DFT results

CoNiCu2 in P3m1, -1% biaxial strain in the (0001) plane | LDA | magnetic moment per atom 0.5 Bohr magnetons per atom
Pt1 Se2 Te2 Ti1 in P-3m1, #164, pressurized to 4 GPa | LDA | magnetic moment per atom 0.0 Bohr magnetons per atom
MnCoNi2 in Pmmm, -1.6% biaxial strain in the (001) plane | PW91 (remark: not the ground state) | magnetic moment per atom 1.3 Bohr magnetons per atom
Ag1 Gd1 Ge1 in P-62m, #189, under biaxial strain of +0.8% in the (0001) plane | LDA | magnetic moment per atom 2.3 Bohr magnetons per atom
rock-salt erbium monosulfide, +2.4% strain along [001], no Poisson relaxation | PBE (remark: not the ground state) | magnetic moment per atom 1.1 Bohr magnetons per atom
RbMnBr3 (rubidium manganese bromide) in P6_3/mmc, #194, spins antiparallel between neighbouring (0001) planes | LDA+U | magnetic moment per atom 0.0 Bohr magnetons per atom
L12 Fe3Ga, uniaxially strained by -0.8% along [001] | LAK | magnetic moment per atom 1.9 Bohr magnetons per atom
Li2AgCrF6 in P21/c | r2SCAN | magnetic moment per atom 0.3 Bohr magnetons per atom
Mo1 Se1 Te3 V1, ultrathin sheet | WC | magnetic moment per atom 0.2 Bohr magnetons per atom
Fe2W Laves phase | r2SCAN+rVV10 | magnetic moment per atom 1.5 Bohr magnetons per atom
Ir1 Mo1 Se4, ultrathin sheet | PBEsol | magnetic moment per atom 0.2 Bohr magnetons per atom
Ba2 O6 Ru1 Ta1 in Fm-3m, #225 | PBE | magnetic moment per atom 0.1 Bohr magnetons per atom
Co1 O4 Y2 in I4/mmm, #139 | PBE | magnetic moment per atom 0.2 Bohr magnetons per atom
CoCu in P-6m2 | optB86b-vdW | magnetic moment per atom 0.8 Bohr magnetons per atom
La2FeAlO6 in I4/m | LAK | magnetic moment per atom 0.5 Bohr magnetons per atom
Mo4 Si3 V1 in I4/mcm, #140 | PBE | magnetic moment per atom 0.0 Bohr magnetons per atom